PdPt₂Zn (space group P2₁/m) by DFT (r2SCAN) => NN Pd–Zn separation 2.65 Å, NN Pt–Zn separation 2.66 Å, closest Pt–Pt contact distance 2.71 Å
MFM-300(In) (C₁₆H₈In₂O₁₀) by r2SCAN+rVV10 => NN H–O separation 0.96 Å, NN H–C separation 1.08 Å, NN C–O separation 1.26 Å, closest C–C contact distance 1.39 Å, NN In–O separation 2.11 Å